First-principles data

Ga vacancy with added 2 H near the interface of amorphous SiO2 on amorphous InGaZnO4 (model 2), at a depth of 2.4 Å in amorphous InGaZnO4 from interface 1 by TASK (remark: one site in one model; a metastable level in HSE06; the defect moves or rebonds away from this site; includes a wider rearrangement of the stack; the same calculation in HSE06 missed its lab check) → (+3/+2) charge transition level above the VBM of amorphous InGaZnO4 0.47 eV, (+2/+1) charge transition level above the VBM of amorphous InGaZnO4 0.31 eV, (+1/0) charge transition level above the VBM of amorphous InGaZnO4 0.87 eV